## V_O at the 180° domain wall parallel to (010) in the polar orthorhombic Pca2₁ phase of HfO2, with the tetragonal pattern reversed and the polar layers in register, which is locally Pbca, at -2% biaxial strain across the polar axis, charge +2, defect at (0.25, 0.75, 0.25) of the non-polar parent's cell, 3-fold O site, one defect per 52 Å² of wall, wall moving with oxygen crossing the cation plane
r2SCAN+rVV10 results
remark: not checked against measurements; uncorrected for its images' field, which can attract the wall
energy barrier for the domain wall to step through the defect in the easier direction: 0.907 eV
migration barrier for the domain-wall step through the defect, harder direction: 1.009 eV
maximum cumulative energy rise as the domain wall passes the defect, easier direction: 1.069 eV
overall DW propagation barrier across the defect site (harder direction): 1.069 eV

## Ta in place of Hf at the 180° domain wall on (100) in polar orthorhombic (Pca21) HfO2, with the tetragonal pattern reversed and the polar layers in register, charge +1, defect at (0, 0, 0) of the non-polar parent's cell, one defect per 51 Å² of wall, wall moving with oxygen crossing the cation plane
LDA on r2SCAN+rVV10 geometries results
remark: not checked against measurements; a well on the path isn't counted; uncorrected for its images' field, which can attract the wall
energy barrier for the domain wall to step through the defect in the easier direction: 0.148 eV
migration barrier for the domain-wall step through the defect, harder direction: 0.232 eV
maximum cumulative energy rise as the domain wall passes the defect, easier direction: 0.198 eV
overall DW propagation barrier across the defect site (harder direction): 0.232 eV

## substitutional Ce on the Zn site at the 180° domain wall lying in the (21-30) plane of wurtzite ZnO, IDB*, kink density 1 per 2.5 cells, wall displacement via kink migration, charge +2, wall coverage one defect per 89 Å²
HSE06 on r2SCAN+rVV10 geometries results
remark: not checked against measurements; uncorrected for its images' field, which can attract the wall
energy barrier for the domain wall to step through the defect in the easier direction: 0.056 eV
migration barrier for the domain-wall step through the defect, harder direction: 0.060 eV
maximum cumulative energy rise as the domain wall passes the defect, easier direction: 0.726 eV
overall DW propagation barrier across the defect site (harder direction): 0.755 eV

## Si in place of Hf at the 180° domain wall on (010) in polar orthorhombic (Pca21) Hf0.5Zr0.5O2, with the tetragonal pattern reversed and the polar layers in register, which is locally Pbca, cations ordered in planes that alternate along c, at +1% biaxial strain across the polar axis, charge 0, defect at (0, 0, 0) of the non-polar parent's cell, one defect per 53 Å² of wall, wall moving with oxygen crossing the cation plane
r2SCAN+rVV10 results
remark: not checked against measurements; a lower path may be missing
energy barrier for the domain wall to step through the defect in the easier direction: 0.703 eV
migration barrier for the domain-wall step through the defect, harder direction: 1.048 eV
maximum cumulative energy rise as the domain wall passes the defect, easier direction: 1.401 eV
overall DW propagation barrier across the defect site (harder direction): 1.401 eV